Computed values

r2SCAN gives rhombohedral Y5S4 (R-3m) a colour CIELAB (L*) of 82, a colour CIELAB (a*) of -1, a colour CIELAB (b*) of 30 and a colour CIELAB (C*) of 30.
r2SCAN+U gives cubic K4PdPu3O12 (Im-3m) a volume of 14.8 Å³ per atom.
r2SCAN predicts that tetragonal Ti4Nb3In (P4/mmm) has an interband ε2 (0.5 eV) of 101, an interband ε2 (0.75 eV) of 86, an interband ε2 (1 eV) of 60, an interband ε2 (1.25 eV) of 42, an interband ε2 (1.5 eV) of 31 and an interband ε2 (2 eV) of 20.
r2SCAN+U+rVV10 gives tetragonal Cs2CdCrCl6 (I4/mmm) an electron density of states mass of 0.67 m_e, an effective density of conduction states at 300 K of 1.4e+19 per cm³, a distance to the next conduction band of its spin of 2.88 eV, a distance to the conduction bottom of the other spin of 1.20 eV, a hole mass of 1.5 m_e and a hole density of states mass of 1.0 m_e.
r2SCAN predicts that monoclinic Na2TiSe3 (C2/m) has an energy above hull of 0.0 meV/atom, a cohesive energy of 3.75 eV/atom and a density of 4.08 g/cm³.
r2SCAN gives tetragonal Ti4NbN4 (I4/m) an elastic constant (C16) of 26.1 GPa.
r2SCAN predicts that Ca3PtAg2 (Cmmm) has a mean Bader charge (Ca) of 1.35 e, a mean Bader charge (Pt) of -1.82 e and a mean Bader charge (Ag) of -1.11 e.
r2SCAN predicts that orthorhombic LaCoSn2 (Pnma) has a quadrupole coupling size (Co) of 26.8 MHz and a highest NQR line (Co) of 5.66 MHz.
r2SCAN+U predicts that tetragonal Na2MnOsO6 (I4/m) has a states at Fermi level with spin-orbit coupling of 0.29 per eV per atom.
HSE06 gives triclinic Ag2Zn2Mo3O12 (P1) a calculated least direct gap of 3.64 eV and a calculated band gap with spin-orbit coupling of 3.54 eV.
r2SCAN predicts that orthorhombic YPt2Zn (Pnma) has a wavelength (dip in reflectance) of 720 nm and a reflectance (dip in reflectance) of 50 %.
r2SCAN predicts that tetragonal B4CO4 (I-4) has an electron mass (in the ab plane) of 0.61 m_e and an electron mass (along c) of 0.47 m_e.